With r2SCAN+rVV10, we obtain for a film of Pt(110) on Ca$_{3}$WO$_{6}$(010) a shortest interfacial contact distance of 2.00 Å and an interface dipole barrier of 1.03 eV.
Calculations on a film of ZnSiAs$_{2}$(101) on tetragonal GeO$_{2}$(110) with r2SCAN+rVV10 yield a work of separation per unit area of 0.69 J m⁻², a shortest interfacial contact distance of 1.99 Å and an interface dipole barrier of -0.83 eV.